DFT results

In experiments on P (tetragonal red (red P-IV)), the refractive index is 2.72 (single crystal, in the basal plane). In experiments on P (tetragonal), the refractive index is 3.15 (at 589 nm, along c). r²SCAN+rVV10 shifted to the HSE06 gap predicts that P in P-3m1 has a refractive index at 589 nm (across c) of 3.54 and a refractive index at 589 nm (along c) of 2.75. r²SCAN+U shifted to the HSE06 gap gives MnAu2F8 in P2_1/c a refractive index at 589 nm (along b) of 1.65, a refractive index at 589 nm (at 33° from c) of 1.99 and a refractive index at 589 nm (at 53° from a) of 2.09. r²SCAN+rVV10 shifted to the HSE06 gap gives Tl3Ce2USe6 in C2/m a refractive index at 589 nm (along b) of 2.60, a refractive index at 589 nm (along a) of 2.60 and a refractive index at 589 nm (perpendicular to the ab plane) of 2.97. r²SCAN shifted to the HSE06 gap predicts that Eu2Te4O11 in C2/c has a refractive index at 589 nm (at 37° from c) of 2.11, a refractive index at 589 nm (along b) of 2.24 and a refractive index at 589 nm (at 22° from a) of 2.28.